Simulation summary

With detailed balance with unit sticking on r2SCAN+rVV10//rev-vdW-DF2, we obtain for SiCl3OC(CH3)(CHC(CH3)(O)) adsorption on Si-terminated CoSi2(111) (remark: the same calculation in rev-vdW-DF2 missed its lab check on binding energies; a lower, chelated state may have been missed) a log10 k_des(200 °C) in s⁻¹ of 3.3, a log10 k_des(300 °C) in s⁻¹ of 6.1 and a log10 k_des(400 °C) in s⁻¹ of 8.1.
Calculations on SiCl2F2 on the Si-terminated (110) surface of Mo5Si3 with detailed balance with unit sticking on r2SCAN+rVV10//rev-vdW-DF2 (remark: the same calculation in rev-vdW-DF2 missed its lab check on binding energies) yield a log10 k_des(200 °C) in s⁻¹ of 12.7, a log10 k_des(300 °C) in s⁻¹ of 13.2 and a log10 k_des(400 °C) in s⁻¹ of 13.5.
Calculations on Mo(N(CH3)2)4 adsorbed on Si-terminated tetragonal MoSi2(112) with detailed balance with unit sticking on optB88-vdW//rev-vdW-DF2 (remark: the same calculation in rev-vdW-DF2 missed its lab check on binding energies; some starts fell apart, so it may be short-lived) yield a log10 k_des(200 °C) in s⁻¹ of 1.1, a log10 k_des(300 °C) in s⁻¹ of 4.3 and a log10 k_des(400 °C) in s⁻¹ of 6.5.
Calculations on Mo(321) with adsorbed MoOI with detailed balance with unit sticking on optB88-vdW//rev-vdW-DF2 (remark: the same calculation in rev-vdW-DF2 missed its lab check on binding energies) yield a log10 k_des(200 °C) in s⁻¹ of -59.0, a log10 k_des(300 °C) in s⁻¹ of -45.5 and a log10 k_des(400 °C) in s⁻¹ of -36.1.
Calculations on Al(N(CH3)2)Cl2/RuAl(100) (Al-terminated) with detailed balance with unit sticking on RPBE//rev-vdW-DF2 (remark: the same calculation in rev-vdW-DF2 missed its lab check on binding energies) yield a log10 k_des(200 °C) in s⁻¹ of 1.7, a log10 k_des(300 °C) in s⁻¹ of 4.7 and a log10 k_des(400 °C) in s⁻¹ of 6.7.
Calculations on Al(hfac)I2 adsorbed on Al-terminated θ-CuAl2(001) (hfac: hexafluoroacetylacetonate) with detailed balance with unit sticking on rev-vdW-DF2 (remark: this method missed its lab check on binding energies; an adsorbate has partly split; some starts fell apart, so it may be short-lived) yield a log10 k_des(200 °C) in s⁻¹ of -12.5, a log10 k_des(300 °C) in s⁻¹ of -7.1 and a log10 k_des(400 °C) in s⁻¹ of -3.2.
Calculations on Cu(111) with adsorbed SiCl2 with detailed balance with unit sticking on RPBE//rev-vdW-DF2 (remark: the same calculation in rev-vdW-DF2 missed its lab check on binding energies) yield a log10 k_des(200 °C) in s⁻¹ of 4.5, a log10 k_des(300 °C) in s⁻¹ of 6.5 and a log10 k_des(400 °C) in s⁻¹ of 7.9.
With detailed balance with unit sticking on optB88-vdW//rev-vdW-DF2, we obtain for Rh(111) with adsorbed CH2CHI (remark: the same calculation in rev-vdW-DF2 missed its lab check on binding energies; some starts fell apart, so it may be short-lived) a log10 k_des(200 °C) in s⁻¹ of -3.6, a log10 k_des(300 °C) in s⁻¹ of 0.0 and a log10 k_des(400 °C) in s⁻¹ of 2.5.
Calculations on Co(0001) with adsorbed CH2CCH2 with detailed balance with unit sticking on r2SCAN+rVV10//rev-vdW-DF2 (remark: the same calculation in rev-vdW-DF2 missed its lab check on binding energies; the program warned about an electronic state) yield a log10 k_des(200 °C) in s⁻¹ of -1.9, a log10 k_des(300 °C) in s⁻¹ of 1.4 and a log10 k_des(400 °C) in s⁻¹ of 3.8.
Calculations on adsorbed NiCl2 on the Ni-terminated (100) surface of δ-Ni2Si (axis convention b < a < c) with detailed balance with unit sticking on RPBE//rev-vdW-DF2 (remark: the same calculation in rev-vdW-DF2 missed its lab check on binding energies) yield a log10 k_des(200 °C) in s⁻¹ of -11.4, a log10 k_des(300 °C) in s⁻¹ of -6.5 and a log10 k_des(400 °C) in s⁻¹ of -3.1.
Calculations on CH3 adsorbed on Hf/N-terminated HfN(100) with detailed balance with unit sticking on optB88-vdW//rev-vdW-DF2 (remark: the same calculation in rev-vdW-DF2 missed its lab check on binding energies; the program warned about an electronic state) yield a log10 k_des(200 °C) in s⁻¹ of -10.9, a log10 k_des(300 °C) in s⁻¹ of -6.4 and a log10 k_des(400 °C) in s⁻¹ of -3.2.
With detailed balance with unit sticking on RPBE//rev-vdW-DF2, we obtain for C2H2 adsorbed on Al/Rh-terminated RhAl(110) (remark: the same calculation in rev-vdW-DF2 missed its lab check on binding energies) a log10 k_des(200 °C) in s⁻¹ of -0.5, a log10 k_des(300 °C) in s⁻¹ of 2.5 and a log10 k_des(400 °C) in s⁻¹ of 4.7.
Calculations on Al(CH3)3 adsorbed on Al/Ni-terminated NiAl(110) with detailed balance with unit sticking on rev-vdW-DF2 (remark: this method missed its lab check on binding energies) yield a log10 k_des(200 °C) in s⁻¹ of 8.6, a log10 k_des(300 °C) in s⁻¹ of 10.2 and a log10 k_des(400 °C) in s⁻¹ of 11.2.
With detailed balance with unit sticking on rev-vdW-DF2, we obtain for CH3CH(CH3)CH3 adsorbed on Al-terminated γ-TiAl(110) (remark: this method missed its lab check on binding energies) a log10 k_des(200 °C) in s⁻¹ of 12.0, a log10 k_des(300 °C) in s⁻¹ of 12.4 and a log10 k_des(400 °C) in s⁻¹ of 12.7.
With detailed balance with unit sticking on optB88-vdW//rev-vdW-DF2, we obtain for HCN adsorbed on Si-terminated ZrSi2(021) (axes c < a < b) (remark: the same calculation in rev-vdW-DF2 missed its lab check on binding energies) a log10 k_des(200 °C) in s⁻¹ of -1.3, a log10 k_des(300 °C) in s⁻¹ of 1.9 and a log10 k_des(400 °C) in s⁻¹ of 4.1.
With detailed balance with unit sticking on optB88-vdW//rev-vdW-DF2, we obtain for cyclo[C(CCH2)CHCHCHCH] on Ru/Si-terminated CsCl-type RuSi(110) (remark: the same calculation in rev-vdW-DF2 missed its lab check on binding energies) a log10 k_des(200 °C) in s⁻¹ of -4.4, a log10 k_des(300 °C) in s⁻¹ of -0.1 and a log10 k_des(400 °C) in s⁻¹ of 2.9.
With detailed balance with unit sticking on r2SCAN+rVV10//rev-vdW-DF2, we obtain for cyclo[C(CH3)CH2CH2CH2CH]* on Al/Sc-terminated Al3Sc(111) (remark: the same calculation in rev-vdW-DF2 missed its lab check on binding energies) a log10 k_des(200 °C) in s⁻¹ of 10.0, a log10 k_des(300 °C) in s⁻¹ of 11.1 and a log10 k_des(400 °C) in s⁻¹ of 11.9.
With detailed balance with unit sticking on optB88-vdW//rev-vdW-DF2, we obtain for HBr on the Al-terminated (110) surface of Al3Ta (remark: the same calculation in rev-vdW-DF2 missed its lab check on binding energies) a log10 k_des(200 °C) in s⁻¹ of 10.8, a log10 k_des(300 °C) in s⁻¹ of 11.3 and a log10 k_des(400 °C) in s⁻¹ of 11.6.
Calculations on Ru(0001) with adsorbed AlH3 with detailed balance with unit sticking on rev-vdW-DF2 (remark: this method missed its lab check on binding energies) yield a log10 k_des(200 °C) in s⁻¹ of -22.3, a log10 k_des(300 °C) in s⁻¹ of -15.6 and a log10 k_des(400 °C) in s⁻¹ of -11.0.
With detailed balance with unit sticking on r2SCAN+rVV10//rev-vdW-DF2, we obtain for O2 adsorbed on Al/Ir-terminated IrAl(110) (remark: the same calculation in rev-vdW-DF2 missed its lab check on binding energies; some starts fell apart, so it may be short-lived) a log10 k_des(200 °C) in s⁻¹ of 4.3, a log10 k_des(300 °C) in s⁻¹ of 6.4 and a log10 k_des(400 °C) in s⁻¹ of 7.8.
Calculations on CH2CHCHCCH2/NiSi(010) (Ni/Si-terminated, axis convention b < a < c) with detailed balance with unit sticking on optB88-vdW//rev-vdW-DF2 (remark: the same calculation in rev-vdW-DF2 missed its lab check on binding energies) yield a log10 k_des(200 °C) in s⁻¹ of -14.1, a log10 k_des(300 °C) in s⁻¹ of -8.1 and a log10 k_des(400 °C) in s⁻¹ of -4.0.
With detailed balance with unit sticking on RPBE//rev-vdW-DF2, we obtain for WOCl4 adsorbed on W(110) (remark: the same calculation in rev-vdW-DF2 missed its lab check on binding energies; some starts fell apart, so it may be short-lived) a log10 k_des(200 °C) in s⁻¹ of -10.2, a log10 k_des(300 °C) in s⁻¹ of -5.4 and a log10 k_des(400 °C) in s⁻¹ of -2.0.
With detailed balance with unit sticking on rev-vdW-DF2, we obtain for SiI2/t-WSi2(112) (Si-terminated) (remark: this method missed its lab check on binding energies; a pose with a barely broken bond is lower; some starts fell apart, so it may be short-lived) a log10 k_des(200 °C) in s⁻¹ of -7.8, a log10 k_des(300 °C) in s⁻¹ of -3.4 and a log10 k_des(400 °C) in s⁻¹ of -0.4.
Calculations on Al(EtCp)(CH3)2 adsorbed on Al/Co-terminated CoAl(110) with detailed balance with unit sticking on optB88-vdW//rev-vdW-DF2 (remark: the same calculation in rev-vdW-DF2 missed its lab check on binding energies; some starts fell apart, so it may be short-lived) yield a log10 k_des(200 °C) in s⁻¹ of -4.4, a log10 k_des(300 °C) in s⁻¹ of 0.1 and a log10 k_des(400 °C) in s⁻¹ of 3.2.